DFT results

Task: estimate the DFT (r2SCAN) result for Sc3Ni2Si3 (scandium nickel silicide) (Cmcm, No. 63).
Answer: elongation ratio of the Wulff shape 1.17, flatness of the Wulff construction 1.19, area fraction of the dominant facet family in the Wulff shape 23 %, average surface energy of the equilibrium crystal shape 1.67 J m-2, E_form (5 nm NP) -0.694 eV/atom and equilibrium crystal shape (ECS) sphericity Ψ 0.93

Q: What does DFT (r2SCAN) give for TiW7 intermetallic (P4/mmm, No. 123)?
A: The E_ads(F) from r2SCAN is -1.845 eV.

Task: estimate the DFT (r2SCAN) result for TiIr (P4/mmm).
Answer: mass per unit volume 13.41 g/cm^3, E_coh 6.84 eV/atom and electronic DOS g(EF) 0.932 per eV per atom

Q: What does DFT (r2SCAN) give for BaEuF5 (C2/c)?
A: The atomic volume is 15.5 Å³ per atom.

Task: estimate the r2SCAN+rVV10 result for Pb2PtO4 (lead platinum oxide) (Pbam, No. 55).
Answer: mass per unit volume 10.13 g/cm^3, ΔE vs. competing phases 14 meV/atom and E_coh 4.40 eV/atom

Task: estimate the DFT (r2SCAN) result for the (111) facet of Cs2Te3 (cesium telluride) (Cmc21, No. 36).
Answer: surface energy σ 0.16 J m-2

Task: estimate the r2SCAN+rVV10 result for GeIr2O6 (C2/m, No. 12).
Answer: atomic volume 9.9 Å³ per atom

Q: What does r2SCAN+rVV10 give for CoSn3Ge8Te12 (P1)?
A: The atomic volume is 28.0 Å³ per atom.